We ran r²SCAN on a (01-12)-oriented PdGeF6 surface [#148] (F termination above 2 F, from the bulk band edges) and found that its EA is 6.49 eV. We ran r2SCAN+rVV10 on a (010)-oriented InTeS surface [#14] (InTe termination above 2 S, from the bulk band edges) and found that its EA is 4.75 eV. We ran HSE on a (1-23)-oriented ordered Ge0.1875Si0.8125 surface [#1] (GeSi7 termination above Ge2Si6, from the bulk band edges) and found that its EA is 4.24 eV. We ran r²SCAN on the (01-11) facet of Pr2O2Se (praseodymium oxyselenide) [#164] (O termination above Pr, from the bulk band edges) (remark: 4f levels left out) and found that its EA is 2.52 eV. When a (010)-oriented ordered Mg0.5Hg0.5S surface [#8] (MgHgS2 termination above MgHgS2, from the bulk band edges) is calculated with r²SCAN, the EA is 4.57 eV. When the (30-1) surface of Mg2TeSe [Cm] (ending in Mg over Mg2Te2Se2, from the bulk band edges) is calculated with HSE, the EA is 3.26 eV. When a (010)-oriented löllingite-type ruthenium diarsenide surface (As termination above Ru, from the bulk band edges) is calculated with r²SCAN, the EA is 5.01 eV. When a (110)-oriented Mg2ZnN2 surface [#139] (Mg2ZnN2 termination above Mg2ZnN2, from the bulk band edges) is calculated with r²SCAN, the EA is 3.61 eV. When the (110) facet of LiSbF4 (lithium tetrafluoroantimonate(III)) [#198] (SbF termination above F, from the bulk band edges) is calculated with r²SCAN, the EA is 2.05 eV. When a (110)-oriented stannite Cu2CdSiTe4 surface [#121] (half a plane of Cu termination above Te, from the bulk band edges) is calculated with HSE, the EA is 4.14 eV. We ran HSE on a (10-10)-oriented DyAl3Cl12 surface [#151] (2 Cl termination above 2 Al, 4 Cl, 2 Cl, Dy (out of DyCl2) and 4 Cl, from the bulk band edges) (remark: 4f levels left out) and found that its EA is 3.80 eV. We ran HSE on a (100)-oriented perovskite YRuO3 surface (2 O termination above Y, from the bulk band edges) and found that its EA is 3.26 eV. We ran r2SCAN+rVV10 on a (010)-oriented Ca4BiNTe surface [#63] (2 Ca termination above BiTe, from the bulk band edges) and found that its EA is 2.78 eV. When a (100)-oriented orthorhombic dicalcium germanide surface (Ca termination above Ca and 2 Ge, from the bulk band edges) is calculated with r²SCAN, the EA is 1.78 eV. When the (201) facet of Sb2Se3 (diantimony triselenide) [#12] (Se termination above Se, Sb, Sb and Se, from the bulk band edges) is calculated with HSE, the EA is 4.69 eV. Measurements on Sb2Se3 (Pnma) find an electron affinity of 4.15 eV. When a (001)-oriented MnMo2F12 surface [#2] (F termination above F and F, from the bulk band edges) is calculated with HSE, the EA is 5.75 eV. When the (11-20) surface of MgIn2TiO6 [R3] (ending in 2 O over O, from the bulk band edges) is calculated with HSE, the EA is 3.71 eV. When a (100)-oriented Cd2Sn2As3P surface [#5] (half a plane of As termination above CdSn, from the bulk band edges) is calculated with HSE, the EA is 4.73 eV. When a (100)-oriented Nb4O5 surface [#137] (NbO2 termination above Nb2O, from the bulk band edges) is calculated with r²SCAN, the EA is 3.89 eV. When a (110)-oriented spinel FeSc2S4 surface (half a plane of ScS2 termination above FeScS2, from the bulk band edges) is calculated with HSE, the EA is 4.23 eV. When the (10-12) surface of Sr3Te2S [P-3m1] (ending in Sr3Te2S over Sr3Te2S, from the bulk band edges) is calculated with HSE, the EA is 2.31 eV. When the (011) surface of K2CdSb(SH)S3 [P-1] (ending in SH over K, from the bulk band edges) is calculated with r2SCAN+rVV10, the EA is 2.07 eV. We ran r²SCAN on a (100)-oriented ZnBeSe2 surface [#33] (ZnBeSe2 termination above ZnBeSe2, from the bulk band edges) and found that its EA is 2.88 eV. When a (011)-oriented AsPO5 surface [#19] (O termination above O, P and 2 O, from the bulk band edges) is calculated with r²SCAN, the EA is 5.71 eV. When a (01-12)-oriented ordered Hg0.5Cd0.5O surface [#166] (O termination above HgCd, from the bulk band edges) is calculated with HSE, the EA is 4.36 eV. When a (110)-oriented Ba4HfTi3O12 surface [#107] (half a plane of O termination above Ba2Ti2O2, from the bulk band edges) is calculated with HSE, the EA is 3.19 eV. When a (120)-oriented Na3GaB4O9 surface [#11] (O termination above O, Na and B, from the bulk band edges) is calculated with r²SCAN, the EA is 1.80 eV. When the (001) surface of InAl7N8 [Cm] (ending in Al2N over N, from the bulk band edges) is calculated with r²SCAN, the EA is 2.49 eV. We ran r2SCAN+rVV10 on the (110) surface of AgCuAl2Te4 [I-4] (ending in AgAlTe2 over CuAlTe, from the bulk band edges) and found that its EA is 3.56 eV. We ran HSE on the (10-17) facet of YI3 (yttrium triiodide) [#148] (I termination above I and Y, from the bulk band edges) and found that its EA is 3.28 eV. When the (110) facet of Al4CO4 (aluminium tetraoxycarbide) [#36] (Al termination above Al and CO2, from the bulk band edges) is calculated with r²SCAN, the EA is 1.29 eV. We ran HSE on the (001) facet of PbZrO3 (lead(II) zirconate) [#140] (ZrO2 termination above PbO, from the bulk band edges) and found that its EA is 2.17 eV.